DFT results

[r2SCAN+rVV10] Ag2Ga2Te3Se(110) slab [C2], top layer Se, then Ga, from the bulk band edges: electron affinity = 4.60 eV
[DFT-r2SCAN] Hf3ZrO8(10-2) slab [P-1], top layer 4 O, then 2 O, from the bulk band edges: electron affinity = 1.83 eV